Mg4FeRh5(1 0 1) (space group P4/mmm), 9.0 Å film; DFT-PBEsol; density of states within about 0.2 eV of the Fermi energy 0.720 states/eV per atom; spin polarisation near the Fermi level 9.57 %; maximum site-projected spin moment 3.213 μB
PuSb (space group Fm-3m), (001) surface, 12.3 Å film; DFT-r2SCAN; density of states within about 0.2 eV of the Fermi energy 1.390 states/eV per atom; spin polarisation near the Fermi level 96.80 %; maximum site-projected spin moment 5.115 μB
HfZrGe2(0 1 0) (space group Pmc21), 16.0 Å film; rev-vdW-DF2; density of states within about 0.2 eV of the Fermi energy 0.629 states/eV per atom
Zr2O (space group P42/mnm); DFT-HSE06; density of states within about 0.2 eV of the Fermi energy 0.378 states/eV per atom
BaPt3(11-20) (space group R-3m), 4.5 Å film; optPBE-vdW; density of states within about 0.2 eV of the Fermi energy 0.682 states/eV per atom
Ca2AgCu2(0 1 0) (space group C2/c), 5.6 Å film; r2SCAN+D3(BJ) (remark: doubtful); density of states within about 0.2 eV of the Fermi energy 0.443 states/eV per atom
CaScB4(11-20) (space group P6/mmm), 7.9 Å film; DFT-PBEsol; density of states within about 0.2 eV of the Fermi energy 0.352 states/eV per atom
Rh5Ge2Si(1 0 0) (space group Pbam), 13.4 Å film; DFT-PBEsol; density of states within about 0.2 eV of the Fermi energy 0.657 states/eV per atom
MgTaPt2, (110) surface slab, about 12 Å thick; HISS; density of states within about 0.2 eV of the Fermi energy 0.455 states/eV per atom
Pt3Si (space group Pnma), (001) surface, 13.8 Å film; WC; density of states within about 0.2 eV of the Fermi energy 0.442 states/eV per atom
Pt2ZnGe2 (space group P-3m1); DFT-PBEsol; density of states within about 0.2 eV of the Fermi energy 0.426 states/eV per atom; elastic tensor component C11 149.6 GPa; elastic tensor component C12 145.8 GPa; elastic tensor component C13 123.9 GPa; elastic tensor component C33 194.2 GPa; elastic tensor component C44 34.16 GPa
Ru2AuAl3, (110) surface slab, about 11 Å thick (on the ordered crystal's own axes); optPBE-vdW; density of states within about 0.2 eV of the Fermi energy 0.339 states/eV per atom
Cs2NbCl4I2(1 0 0) (space group I4/mmm), 11.6 Å film; DFT-PBEsol; density of states within about 0.2 eV of the Fermi energy 1.231 states/eV per atom
Sc3Co2Pd(1 1 0) (space group P4/mmm), 6.7 Å film; BEEF-vdW (remark: doubtful); density of states within about 0.2 eV of the Fermi energy 0.812 states/eV per atom
Ta2W, (110) surface slab, about 9 Å thick ({611} on the underlying cubic axes), with Mo for the outermost W; DFT-PBEsol; density of states within about 0.2 eV of the Fermi energy 1.035 states/eV per atom
Ti5RhCo4 (space group P4/mmm); DFT-PBEsol (remark: doubtful); density of states within about 0.2 eV of the Fermi energy 1.099 states/eV per atom